[PBEsol+U] wolframite-type NiMoO₄ [#13], Ga on the Ni site, site fraction 1/4 (remark: not the ground state): total magnetization of the cell = 7 μB, maximum site-projected spin moment = 1.795 μB
[HISS] AuCuSeS₃ [#11], Ga on the Se site, x_Ga = 12.5% (remark: doubtful): total magnetization of the cell = 1 μB
[PBEsol] Pb3SSeTe [P3m1], Bi substituting for Se (site 2 of 2), 1 in 6 (remark: doubtful): total magnetization of the cell = 0.194 μB, maximum site-projected spin moment = 0.046 μB
[LDA] ZnTe [F-43m], Pt substituting for Zn, 1 in 16 (remark: doubtful: the moment doesn't fit the electron count, so bands are partly filled on this k-mesh): total magnetization of the cell = 0.810 μB, maximum site-projected spin moment = 0.261 μB
[PBEsol] Mo3S5Te, I substituting for S (site 3 of 5) in a sheet, 1 in 15: total magnetization of the cell = 1 μB, maximum site-projected spin moment = 0.238 μB
[PBEsol+SOC] M-YTaO₄ [#15], Pd on the Y site, site fraction 1/4: total magnetization of the cell = 0.991 μB, maximum site-projected spin moment = 0.561 μB, largest magnitude of the atomic orbital moment μL = 0.059 μB
[LDA] In₃Ga₃P₅As [#156], neutral vacancy on the P sublattice (site 4 of 5), supercell size: 36 atoms (remark: doubtful: the moment doesn't fit the electron count, so bands are partly filled on this k-mesh): total magnetization of the cell = 0.618 μB, maximum site-projected spin moment = 0.042 μB
[HSE06] Pb4Sn2Se5Te [P3m1], In substituting for Pb (site 1 of 4), 1 in 12 (remark: doubtful): total magnetization of the cell = 0.500 μB, maximum site-projected spin moment = 0.090 μB